Computed values

compound; system; theory; result
aqueous [Ti(C3H2O4)2(OH)(H2O)]⁻; "octahedral, singlet, ligand bound by 4 carboxyl O; ligand, in any protonation state: malonate"; ωB97M-V/SMD//B3LYP-D4 with no outer waters; "lowest Ti–O(carboxyl) Wiberg bond index 0.53; largest Wiberg bond index between Ti and a carboxyl O of the ligand 0.69; Wiberg bond index (WBI) between Ti and the hydroxo ligand 1.06; Ti–O(water) Wiberg bond order 0.32"
[Ti(C10H14N2O8)(H2O)2]²⁺(aq); "dodecahedral, singlet, ligand bound by 2 amine N and 4 carboxyl O, protonated at carboxyl O ×2; ligand, in any protonation state: ethylenediaminetetraacetate"; ωB97M-V/SMD//B3LYP-D4 with no outer waters; "lowest Ti–O(carboxyl) Wiberg bond index 0.38; largest Wiberg bond index between Ti and a carboxyl O of the ligand 0.74; minimum ligand amine N–Ti bond order (Wiberg) 0.37; max WBI(Ti–N_amine) to the ligand 0.40; smallest Ti–O(water) Wiberg bond index (WBI) 0.29; highest Wiberg bond index (WBI) between Ti and a coordinated water molecule 0.34"